binary-encounter-Bethe (BEB) theory on G0W0 levels//ωB97X-D3(BJ) run on gaseous CF3COOH, name: trifluoroacetic acid (remark: not checked against measurements) finished: peak position of the electron-impact ionization cross section = 110 eV
binary-encounter-Bethe (BEB) theory on G0W0 levels//ωB97X-D3(BJ) run on gaseous pyrrolidine (remark: not checked against measurements) finished: peak position of the electron-impact ionization cross section = 74 eV
binary-encounter-Bethe (BEB) theory on G0W0 levels//ωB97X-D3(BJ) run on gaseous SnMe2F2, name: difluorodimethyltin (remark: not checked against measurements) finished: peak position of the electron-impact ionization cross section = 84 eV